According to r2SCAN on HSE06 geometries, the (Sn_Ga–O_i) defect complex in IGZO (P2/m, #10) (Ga and Zn ordered in rows, charge 0, spin 1/2, about C1 symmetry, nucleus: In with 6 O at 2.14 to 2.22 Å, 4.04 Å from the atom with the most spin) (remark: this charge is never the stable one; the isotropic part lacks core polarization) has an A_iso(¹¹⁵In) of -20.9 MHz and an axial component of the ¹¹⁵In hyperfine tensor, (A∥ − a_iso)/2 of 1.77 MHz.
According to rev-vdW-DF2, the Ti(CH3)/TiSi2(021) adsorption system (C49 phase, Si outermost layer, axes ordered a < c < b) has a total net Bader charge summed over the adsorbate atoms of 0.48 e, a ΔΦ upon adsorption (1 adsorbate per 1.36 nm²) of -0.62 eV and a highest harmonic wavenumber of the adsorbate of 3038 cm^-1.
At the RPBE level, H2O adsorption on the pristine TiN(111) slab with Ti termination (coverage 1.08 per nm², intact) (remark: the slab's magnetism is unchecked; at best metastable, as a reacted form is lower in r2SCAN+rVV10) shows a shortest bond length between an O atom of the adsorbate and an Ti atom of the surface of 2.28 Å.
At the ωB97M-V/SMD//B3LYP-D4 level, the solution reaction H2O + Si(OH)3(OSiF(OH)2) → SiF(OH)3 + Si(OH)4 (solvent: water) (undissociated molecules at 1 mol/L in pure water, no explicit solvent) (remark: checked against only a few measurements) shows a Gibbs free energy of reaction at 25 °C of 1.9 kJ mol⁻¹ and an E_el(products) − E_el(reactants) of 19.5 kJ mol⁻¹.